First-principles data

With r²SCAN, we obtain for NbTaB₄ (space group Pmmm) a relative energy vs. P6/mmm ordering of 0.219 meV per atom.